Simulation summary

We ran r2SCAN on BiGa2O2(AsO4) in C2/c, #15 (remark: has imaginary modes; without LO-TO splitting) and found that its highest optical phonon frequency at Γ is 828 1/cm. When Pt6Si5 in P21/m is calculated with r2SCAN (remark: without LO-TO splitting), the highest optical phonon frequency at Γ is 474 1/cm. When Ca5Si2N6 in C2/c is calculated with r2SCAN (remark: without LO-TO splitting), the highest optical phonon frequency at Γ is 888 1/cm. We ran r²SCAN+rVV10 on Ag(AsF6)2 in P-1 (remark: without LO-TO splitting) and found that its highest optical phonon frequency at Γ is 764 1/cm.